DFT results

r2SCAN on HSE06 geometries gives the Ta_i defect in alpha-Al2O3 in R-3c (charge +2, spin 1/2, about Ci symmetry, nucleus: O with 4 Al at 1.90 to 2.22 Å and 1 Ta at 2.08 Å, 2.08 Å from the atom with the most spin, mean of 2 alike) (remark: this charge is never the stable one) a ¹⁷O quadrupolar coupling constant CQ of -1.69 MHz and a Voronoi atomic spin population ρ of 0.039 electrons.

r2SCAN on HSE06 geometries gives Sc_Zr-Al_Zr in monoclinic ZrO2 in P21/c (charge -1, spin 1/2, about C1 symmetry, nucleus: O with 1 Al at 2.05 Å, 1 Zr at 2.31 Å and 1 Sc at 2.37 Å, with the most spin) (remark: this charge is never the stable one) a ¹⁷O quadrupolar coupling constant CQ of -13.9 MHz and a Voronoi atomic spin population ρ of 0.839 electrons.

r2SCAN on HSE06 geometries predicts that C on O's site next to Mg on Hf's site in HfO2 in Pca21 (charge +1, spin 1/2, on the O site with 3 Hf at a mean 2.10 Å, about C1 symmetry, nucleus: O with 4 Hf at 2.09 to 2.29 Å, 2.59 Å from the atom with the most spin) (remark: the electron may be partly the host's own) has a ¹⁷O quadrupolar coupling constant CQ of -1.28 MHz and a Voronoi atomic spin population ρ of 0.025 electrons.

DD-PBE0 on HSE06 geometries gives Ti_Hf-P_Si in zircon-type HfSiO4 (charge 0, spin 1/2, about C2v symmetry, nucleus: O with 1 Si at 1.62 Å, 1 Hf at 2.10 Å and 1 Ti at 2.14 Å, 2.14 Å from the atom with the most spin, mean of 2 alike) (remark: the sign means little, as η is near 1) a ¹⁷O quadrupolar coupling constant CQ of -2.84 MHz.